First-principles data

Crystal  Symmetry  Case  Method  Remark  Isotropic HFCC of ²⁹Si [MHz]  ²⁹Si dipolar hyperfine coupling T (A∥ = a_iso + 2T) [MHz]
diamond cubic Si  Fd-3m  H_i–O_i pair, charge 0, spin 1/2, about Cs symmetry, nucleus: Si with 1 O at 1.65 Å and 3 Si at 2.33 to 2.35 Å, 4.47 Å from the atom with the most spin  DD-PBE0 on HSE06 geometries  this charge is never the stable one; probably depends on the cell's size; the isotropic part lacks core polarization  -18.8  -0.71
4H-SiC  P63mc  B on C's site, 4H polytype, charge +1, spin 1, on the quasi-cubic site of C, about Cs symmetry, nucleus: Si with 3 C at 1.87 to 1.88 Å and 1 B at 2.01 Å, 2.01 Å from the atom with the most spin  DD-PBE0 on HSE06 geometries  the ground state is unsure; the isotropic part lacks core polarization  2.51  -7.99
orthorhombic N2 O1 Si2  Cmc2_1  Zn_Si, charge +1, spin 3/2, about C1 symmetry, nucleus: Si with 1 O at 1.61 Å and 3 N at 1.70 to 1.75 Å, 3.36 Å from the atom with the most spin, mean of 3 alike  r²SCAN on HSE06 geometries  not fully relaxed; the isotropic part lacks core polarization  9.21  0.12
tetragonal Hf1 O4 Si1  I4_1/amd  P_Si, charge -2, spin 1/2, about C1 symmetry, nucleus: Si with 4 O at 1.66 to 1.75 Å and 1 P at 2.44 Å, 2.44 Å from the atom with the most spin  PBEsol on HSE06 geometries  this charge is never the stable one; the isotropic part lacks core polarization  -50.3  -4.91
zinc-blende SiGe  F-43m  vacancy of Ge next to a vacancy of Si, an ordered alloy, charge -1, spin 1/2, about C1 symmetry, nucleus: Si with 3 Ge at 2.47 to 2.61 Å and 2 Si at 2.78 to 2.82 Å, 4.41 Å from the atom with the most spin  DD-PBE0 on HSE06 geometries  the ground state is unsure; sensitive to the k-mesh; rough, as it's sensitive to the k-mesh; the isotropic part lacks core polarization  -116  1.73
beta-Si3N4  P63/m  interstitial C, charge 0, spin 1, about Cs symmetry, nucleus: Si with 4 N at 1.73 to 1.74 Å, 5.25 Å from the atom with the most spin  DD-PBE0 on HSE06 geometries  the isotropic part lacks core polarization  -4.12  -0.32
quartz (SiO2)  P3_221  Tc_Si, charge +2, spin 1/2, about C2 symmetry, nucleus: Si with 4 O at 1.58 to 1.74 Å, 3.28 Å from the atom with the most spin, mean of 2 alike  r²SCAN on HSE06 geometries  the isotropic part lacks core polarization  -3.36  -0.92